{"formula": "Al2 Ir1 (10-10) surface", "sg": "P-62m", "case": "film 6.1 angstroms in thickness", "xc": "HSE06", "workfunction [eV]": 4.69}
{"formula": "Cu2 Mg3 P4 Zn2", "sg": "P-3m1", "xc": "HISS", "DOS within ~0.4 eV of EF [states/eV per atom]": 0.011}
{"formula": "FeCu2Al4", "sg": "R-3m", "case": "(10-11) surface, 10.5 Å film", "xc": "rMS-RPBEl", "remark": "doubtful: it includes the strain energy of another functional's geometry", "γ_surf [J/m²]": 1.59}
{"formula": "Ba1 Ga4 Pt2 Rh1 (10-10) surface", "sg": "R-3m", "case": "film 4.9 angstroms in thickness", "xc": "HISS", "calculated electronic band gap [eV]": 0.00}
{"formula": "CoAu2CuSn4", "sg": "P3m1", "xc": "PET-OMat-S (machine-learned potential)", "stiffness matrix element C44 [GPa]": 34.47, "Poisson's ratio (Hill)": 0.366, "longitudinal sound velocity vl (polycrystalline) [km/s]": 3.412, "aggregate shear-wave velocity VS [km/s]": 1.569, "Debye temperature (elastic) [K]": 191.6}
{"formula": "Ba8 Ir1 Sr6", "sg": "R-3", "case": "neutral V_Sr, 30-atom cell, chemical potentials of the pure elements", "xc": "optPBE-vdW", "remark": "doubtful: it includes the strain energy of another functional's geometry", "defect formation enthalpy ΔHf [eV]": 0.97}
{"formula": "ordered Na0.75Li0.25N3", "sg": "C2/m", "xc": "BLYP+D3", "remark": "doubtful: it includes the strain energy of another functional's geometry", "ΔEf [eV/atom]": -0.26}
{"formula": "Ba2 F6 Mg1", "sg": "P-3m1", "xc": "HSE06", "cell parameter a [Å]": 5.777, "lattice constant c [Å]": 4.500}
{"formula": "As6 B1 Ga3 In2", "sg": "Pm", "xc": "PBEsol", "volume [Å³/atom]": 22.8}
{"formula": "KGdPdO3", "sg": "C2/m", "case": "(100) surface, 6.3 Å film", "xc": "r2SCAN", "CBM depth below vacuum [eV]": 2.42}
{"formula": "Cu1 S4 Zr2", "sg": "I4_1/amd", "case": "Cd_Cu, substituted fraction x = 1/4", "xc": "GFN1-xTB (tight binding)", "DOS within ~0.4 eV of EF [states/eV per atom]": 1.789}
{"formula": "Te9 V2", "sg": "C2/c", "case": "neutral F_i, 44-atom simulation cell", "xc": "LDA+U", "remark": "doubtful: the moment doesn't fit the electron count, so bands are partly filled on this k-mesh", "cell spin magnetic moment [Bohr magnetons]": 8.39, "largest atomic spin magnetic moment [Bohr magnetons]": 1.811}
{"formula": "Ag1 S2 Y1", "sg": "P3m1", "xc": "PBEsol", "hole eff. mass (directional harmonic avg.) [m_e]": 0.557, "shear modulus (VRH average) [GPa]": 19.26, "VRH Young's modulus [GPa]": 53.08, "stiffness matrix element C11 [GPa]": 116.7, "stiffness matrix element C12 [GPa]": 52.94}
{"formula": "ordered Hf0.25Ti0.75Ge", "sg": "Pmmm", "case": "neutral Hf_Ti (next to 8 Ge and 4 Ti), 32-atom simulation cell", "xc": "rSCAN", "DOS within ~0.4 eV of EF [states/eV per atom]": 0.477}
{"formula": "Sb2 V1 Zr6", "sg": "P31m", "case": "In_Sb, substituted fraction x = 1/6", "xc": "PET-OMAD-S (machine-learned potential)", "substitution energy E_sub [eV]": 1.40}
{"formula": "Se4 Ti3", "sg": "P6_3/m", "case": "W_Ti, substituted fraction x = 1/12", "xc": "PET-OMat-S (machine-learned potential)", "substitution energy E_sub [eV]": 2.51}